compound, symmetry, functional, shear modulus (Hill average) [GPa], Young's modulus (Hill average) [GPa], energy relative to the P4/mmm structure [meV/atom], Poisson's ratio (Hill average), longitudinal speed of sound in a polycrystal [km/s], transverse speed of sound in a polycrystal [km/s]
orthorhombic Mo2RuNi, Pmmm, MACE-MPA-0 (machine-learned potential), 92.00, 244.9, 11.73, 0.331, 5.906, 2.970